Calculated properties

When LaLi2NpTe4 [#10] is calculated with r2SCAN+rVV10 shifted to the HSE06 gap, the refractive index at 589 nm nearly normal to the bc plane is 3.05, the refractive index n_b at 589 nm is 3.29 and the index of refraction at 589 nm for light polarized 6° from the c-axis is 3.55.
When AuPt2Sr4 [#166] is calculated with r2SCAN meta-GGA, the ħω_p is 2.86 eV, the √⟨v_F²⟩ is 3.75 ×10⁵ m/s, the ρλ is 24.5 ×10⁻¹⁶ Ω m², the lowest free-carrier plasma energy is 2.83 eV, the maximum plasma energy ħω_p is 2.91 eV and the ρλ product along the best axis is 22.9 ×10⁻¹⁶ Ω m².
We ran r2SCAN meta-GGA on ordered Ba0.5Ca0.5PtSn2 [#38] and found that its magnitude of the Ca quadrupole coupling constant is 1.65 MHz and its highest pure quadrupole resonance frequency of calcium is 0.330 MHz.
When Mg4Ni2Ga3 [C2/m] is calculated with r2SCAN meta-GGA, the volume-normalised absorption cross-section of a small spherical particle in water over 400–700 nm is 15 μm²/μm³ and the volume-normalised absorption cross-section of a small spherical particle in water over 700–1350 nm is 4.6 μm²/μm³.